At the DFT-PBE level, the (11-20) surface of LiAuSn (P63/mmc) (4.7 Å film) shows a surface energy of 0.60 J/m².
At the PBEsol+D3(BJ) level, the AlGaPSb (11-20) surface (P3m1) (8.2 Å film) shows a theoretical band gap of 1.19 eV.
According to HSE06@PBE, the AlBNP (11-20) surface (P3m1) (6.3 Å film) has a theoretical band gap of 2.75 eV.
At the PET-OMat-S (machine-learned potential) level, the HfGeTe<sub>4</sub> (1 1 0) surface (Cmc2<sub>1</sub>) (3.8 Å film) shows a surface energy of 0.30 J/m².
At the PW91 level, neutral antisite boron on the gallium sublattice in calcite-type GaBO<sub>3</sub> (40-atom cell, from the pure elements) (remark: doubtful: it includes the strain energy of another functional's geometry) shows a formation energy of 1.33 eV.
At the DFT-PBEsol level, a substitutional antimony impurity at the bismuth site in Bi<sub>2</sub>Fe<sub>2</sub>Rb (I4/mmm) (25% Sb) shows a density of states within about 0.4 eV of the Fermi level of 0.533 states/eV per atom, a spin polarisation near the Fermi level of -0.03 %, a net spin moment of the cell of 8.832 μB and a largest spin moment on one atom of 2.216 μB.
According to DFT-PBE, neutral antisite tellurium on the selenium sublattice (site 3 of 5) in a sheet of ZrHf<sub>2</sub>Se<sub>5</sub>Te (27-atom cell, from the pure elements) (remark: doubtful: it includes the strain energy of another functional's geometry) has a formation energy of 0.83 eV.
According to DFT-r2SCAN, the TaAgO<sub>3</sub> (11-20) surface (R-3c) (5.5 Å film) (remark: doubtful: it includes the strain energy of another functional's geometry) has a surface energy of 0.82 J/m².